HSE06 predicts that MgAl₂SnAs₄ (I4̄2m, no. 121) has a calculated least direct gap of 1.96 eV.

HSE06 gives Ca₂Ga₂SiO₆(OH)₂ (I4̄2m, no. 121) a calculated least direct gap of 5.57 eV.

r2SCAN+rVV10 predicts that ScInS₃ (Cmc2₁, no. 36) has a calculated least direct gap of 2.07 eV.

r2SCANh predicts that Li₂TiV₂O₆ (C2/m, no. 12) has a calculated least direct gap of 2.04 eV, a density of 4.01 g/cm³ and an energy above competing phases of 42 meV/atom.

HSE06 predicts that Tl₂Cu₂HfS₄ (C2/m, no. 12) has a calculated least direct gap of 1.24 eV.

HSE06 predicts that Sn₂GeO₆ (P4₂/mnm, no. 136) has a calculated least direct gap of 2.94 eV.

HSE06 predicts that Mn4Nb2O9 (P-3c1) has a calculated least direct gap of 3.41 eV and a calculated band gap with spin-orbit coupling of 3.40 eV.

r2SCANh gives GaO (Imm2, no. 44) a calculated least direct gap of 2.82 eV, a density of 4.68 g/cm³ and an energy above competing phases of 37 meV/atom.